DFT results

According to PBEsol, an ultrathin sheet of vanadium(IV) telluride (under an in-plane biaxial strain of +2%) has a mean distance to the nearest neighbour of 2.680 Å, a height between the outermost atoms of 3.422 Å, a shortest distance from Te to its first shell of neighbours of 2.680 Å and a longest distance from Te to its first shell of neighbours of 2.680 Å.